Calculations on Br in place of one Si atom 4.5 Å below the Si-terminated CoSi2(111) surface with RPBE on rescaled rev-vdW-DF2 geometries (remark: the same calculation in rev-vdW-DF2 missed its lab check on pure metals; the thin clean slab is slightly more stable with its upper planes slid) yield a formation energy of substitutional Br on the Si site relative to HBr(g) − 1/2 H2(g) and Si(s) of 3.69 eV and a segregation energy E_seg with respect to the same type of site at a depth of 6.1 Å (negative if this site is favoured) of -0.01 eV.

With r2SCAN on r2SCAN+rVV10 geometries, we obtain for a C atom (bonded to 2 H and 2 C; one of 2 alike) of intact adsorbed BuSH on TiSi2(001) (Strukturbericht C54, clean surface) (adsorption density 0.64 nm⁻²) (remark: the thin slab distorts; the surface is metastable, as it has a lower form) a ground-state partial charge on C from Bader analysis of 0.05 e.

With r2SCAN, we obtain for an In atom (with a share of the trapped electrons; neighbours O at 2.11, 2.12 and 2.13 Å; nearest metal In at 2.68 Å; 2.64 Å from the defect) at an O vacancy holding one H (charge -1; as H on metal; the missing O was bonded to 1 In, 1 Ga and 1 Zn; nearest metals Ga at 1.8 Å, Zn at 1.9 Å, In at 2.6 Å, Ga at 2.8 Å and Ga at 3.4 Å) in low-density a-InGaZnO4 model with ρ = 5.53 g·cm⁻³ (remark: a learned potential made the glass; metals trap two of the electrons, and in HSE06 such forms are almost never as stable as charge +1) a number of s electrons gained within the atom's sphere on introducing the defect of 0.18.

With r2SCAN+rVV10, we obtain for the reaction N-H* + MoO2Cl2 → N-MoO2Cl* + HCl at a full inhibitor layer of benzoic acid (bound by PhCOOH + NH2* → C7H5O2* + NH3; 4.3 per nm²), less one molecule per cell, on amorphous Si3N4 with 4.3 NH2 and 4.3 NH per nm² (1.16 nm² cell) (remark: an unconfirmed saddle; one patch of a glass that a learned potential made; the slab has a lower form) a length of the reacting Mo–N bond in the transition-state structure of 1.98 Å, a length of the reacting N–H bond in the transition-state structure of 1.48 Å, a length of the reacting Mo–Cl bond in the transition-state structure of 2.96 Å and a length of the reacting H–Cl bond in the transition-state structure of 1.45 Å.

With LDA, we obtain for La-doped wurtzite GaN with La on 8.33% of cation sites ((0001) film, -2% epitaxial strain, one Ga44La4N48 SQS supercell, single-domain state) (remark: not checked against measurements) an elastic stiffness constant C11 of 328 GPa, an elastic stiffness constant C12 of 160 GPa, an elastic stiffness constant C13 of 121 GPa, an elastic stiffness constant C33 of 367 GPa and an elastic stiffness constant C44 of 73 GPa.

Calculations on gaseous ZnMe(iPr) (name: isopropyl(methyl)zinc) with ωB97X-D3(BJ) yield a Hirshfeld partial charge on zinc of 0.48 e, a methyl ligand Hirshfeld charge q(Me) of -0.24 e and a Hirshfeld charge on the isopropyl group of -0.24 e.

With scalar-relativistic r2SCAN, we obtain for an isolated pair of neutral Y and Ir atoms (lowest electronic state found, relative to the separate atoms) (remark: not checked against measurements; lacks spin-orbit coupling, which matters here) an E_int at R = 1.8 Å of -2.653 eV and an E_int at R = 2 Å of -5.260 eV.

Calculations on dissociation of adsorbed cyclo[C(CH2CH3)(O)CCHCHCHCH] into cyclo[C(CH2CH3)(O)CCCHCHCH]* and H* on Mo(321) with r2SCAN+rVV10//rev-vdW-DF2 (remark: the same calculation in rev-vdW-DF2 missed its lab check) yield a barrier height from the adsorbed reactant to the transition state of 0.78 eV.

With PBEsol, we obtain for Ni on Al's site in CuAl (C2/m) (the 4i Al site whose nearest neighbor is Cu at 2.50 Å, cell with β = 125°) (remark: not checked against measurements) a defect formation energy relative to the lowest-energy Ni site at the Cu-rich limit where a native defect becomes spontaneous of 1.56 eV, a defect formation energy relative to the lowest-energy Ni site at the Al-rich limit where a native defect becomes spontaneous of 2.49 eV and a defect formation energy relative to the lowest-energy Ni site, with chemical potentials halfway between their extremes of 2.03 eV.

Calculations on the gas-phase reaction ZnH(OH) → Zn(OH) + H with a collision-limit estimate on PBE0-D3(BJ) (remark: not checked against measurements) yield an upper limit of log10 k∞ (k∞ in s⁻¹) at 200 °C of -19.3, an upper limit of log10 k∞ (k∞ in s⁻¹) at 300 °C of -13.1 and an upper limit of log10 k∞ (k∞ in s⁻¹) at 400 °C of -8.7.

With transition-state theory on HSE06-D3(BJ)//r2SCAN+rVV10, we obtain for butanethiol adsorbed on 4H-SiC(0001), with one H on each top Si atom (0.98 nm² cell, gas at 10 Pa) (remark: not checked against measurements; on the hexagonally stacked one of this polytype's two terraces) a log10 of the equilibrium fractional coverage of the molecular (non-dissociated) precursor state at 250 °C, ignoring its reactions of -8.3.

Calculations on amorphous indium gallium zinc oxide (In:Ga:Zn = 1:3:2 in atomic ratio) with interstitial oxygen (site relaxing to an O–O peroxide dimer in the 0 charge state, with neighbors Ga at 1.87 Å and Zn at 2.03 Å on one end, Zn at 2.13 Å and In at 2.20 Å on the other) with HSE06 (remark: a learned potential made the glass; not checked against measurements, and a related check on crystals missed; a single hole may be bound too weakly; one site in one model; includes a lasting rearrangement of the glass) yield an effective U parameter (correlation energy) of -0.83 eV.

With RPBE on rescaled r2SCAN geometries, we obtain for the neutral Si vacancy in tantalum disilicide (No. 180) (with pure silicon as the reservoir for the removed atom) (remark: not checked against measurements) a defect formation enthalpy ΔHf of 1.82 eV.

With r2SCAN with HSE06 band edges, we obtain for a substitutional Cu impurity at the Ge site in GeSi3 (No. 115) (ordered alloy, under the most favorable growth conditions for the defect, Δμ_Cu = -0.1 eV and Δμ_Ge = 0 eV relative to the elemental phases) (remark: the defect may not keep this charge in a larger cell; not checked against measurements) an E_form at the VBM (q = +1) of 2.77 eV and an E_form at the VBM (q = -3) of 5.27 eV.

With r2SCAN, we obtain for a Zn atom (bonded to 4 O; to 5 O without the defect; 2.88 Å from the defect) at an O vacancy holding one H (charge +1; as H on metal; the missing O was bonded to 1 Ga and 3 Zn; nearest metals Zn at 1.7 Å, Zn at 1.9 Å, Zn at 2.2 Å, Ga at 2.9 Å and Zn at 2.9 Å) in amorphous In-Ga-Zn oxide (In:Ga:Zn = 1:3:6) (remark: such values missed their lab check; a learned potential made the glass) a nuclear quadrupole coupling constant C_Q of ⁶⁷Zn of 45.1 MHz and a ηQ of 0.28.

With transition-state theory with Eckart tunneling on ωB97M-V//ωB97X-D3(BJ), we obtain for the gas-phase addition MoO2F2 + H2 → Mo(OH)2F2 (remark: not checked against measurements; needs a change of spin, so may be far slower; may be far slower at low pressure; a path in another spin may be far faster) a decadic logarithm of the infinite-pressure rate coefficient in cm³ s⁻¹ molecule⁻¹ for the singlet route at 100 °C of -39.8, a decadic logarithm of the infinite-pressure rate coefficient in cm³ s⁻¹ molecule⁻¹ for the singlet route at 200 °C of -34.7, a decadic logarithm of the infinite-pressure rate coefficient in cm³ s⁻¹ molecule⁻¹ for the singlet route at 300 °C of -31.0 and a decadic logarithm of the infinite-pressure rate coefficient in cm³ s⁻¹ molecule⁻¹ for the singlet route at 400 °C of -28.3.

Calculations on the gas-phase ion-pair formation e⁻ + NEt2 → NEt⁺ (rearranged) + C2H5⁻ + e⁻ (parent molecule: diethylaminyl radical) with B2GP-PLYP-D3(BJ)//ωB97X-D3(BJ) (remark: not checked against measurements) yield a thermochemical onset at 0 K of 10.28 eV.

With CCSD(T)//ωB97X-D3(BJ), we obtain for the gas-phase ion-pair formation e⁻ + BCl2(OEt) → BCl(OEt)⁺ + Cl⁻ + e⁻ (remark: not checked against measurements) a thermochemical onset at 0 K of 8.03 eV.

With HSE06 on r2SCAN geometries, we obtain for an O atom (bonded to 4 In; 3.57 Å from the defect) at interstitial H (charge -1; as a hydroxyl; nearest metals In at 2.6 Å, In at 2.7 Å, In at 2.8 Å, In at 2.9 Å and In at 3.0 Å) in amorphous-phase In2O3 (remark: such values missed their lab check; a learned potential made the glass; metals trap two of the electrons, and in HSE06 such forms are almost never as stable as charge +1; includes a lasting rearrangement of the glass) a C_Q(¹⁷O) of 4.66 MHz.

Calculations on substitutional nitrogen at the O site in the 180° polarization domain wall lying on (010) in Pca2_1 HfO2 (wall without tetragonal-mode reversal or polar-layer shift, one q = -1 defect per 106 Å² of wall, located at (0.25, 0.75, 0.25) in the non-polar parent cell, 3-fold O site) with r2SCAN+rVV10 yield a smallest N bond length, most stable domain-wall configuration of 2.03 Å, a Bader charge of N at its most stable site at the domain wall of -1.76 e, a minimum N bond length in the lower-energy domain of 1.99 Å and a N Bader charge in the more stable domain of -1.70 e.

With transition-state theory on ωB97M-V//PBE0-D3(BJ) with Lindemann falloff, we obtain for the gas-phase reaction Sc(N(CH3)2)3 → ScH(N(CH3)2)2 + CH3NCH2 (remark: this method missed its lab check on main-group rates; the saddle lies below the separated products) a common logarithm of an upper bound to k in s⁻¹ at 300 °C, N2 bath gas at 100 Pa of 2.0.

With transition-state theory on optB88-vdW//r2SCAN+rVV10 (no better than guessing on published processes), we obtain for the initial uptake of Mo(CO)6 after the inhibitor pivalic acid (100 Pa; a layer with a one-molecule gap in each cell wherever it stays) on clean Mo(110) surface versus an a-SiO2 surface with 4.1 OH groups per nm² (precursor partial pressure 10 Pa) (remark: r2SCAN+rVV10 missed its lab check on sticking probabilities; first steps on ideal surfaces, not a film's selectivity; one patch of a glass that a learned potential made; the slab has a lower form; this approach missed its lab check on selectivity; uptake on Mo(110) is rough; uptake on SiO2 may be too high) a decadic logarithm of the uptake rate ratio r(Mo(110))/r(SiO2) at 150 °C of 7.1 and a decadic logarithm of the uptake rate ratio r(Mo(110))/r(SiO2) at 250 °C of 8.8.

Calculations on an In atom (bonded to 6 O; 3.40 Å from the defect) at an O vacancy holding one H (charge +1; as H on metal; the missing O was bonded to 2 In, 1 Ga and 1 Zn; nearest metals Ga at 1.9 Å, In at 2.4 Å, In at 2.5 Å, Zn at 2.6 Å and In at 3.4 Å) in In-Ga-Zn oxide (amorphous, 3:1:1 metal atomic ratio) with r2SCAN (remark: not checked against measurements; a learned potential made the glass; without the cell's charged background, about 0.2 eV higher per unit of positive charge; with the core hole its sign may differ) yield an initial-state indium 1s core-electron binding energy minus its mean value in the film without defects of 0.00 eV and an In 1s BE shift (initial state only, same atom, defective minus pristine) of 0.07 eV.

Calculations on parallel-stacked bilayer BN (Ab Bc registry) (planes listed from the bottom, A/B/C for anions, vertical displacement field given as D/ε0, positive values point upward, coordinates frozen, lower vacuum potential subtracted from upper, not counting the external field's own drop) with rev-vdW-DF2 (remark: not checked against measurements) yield an electrostatic potential difference at 2 V/nm (above minus below, excluding the applied field's own drop) of 973.0 mV.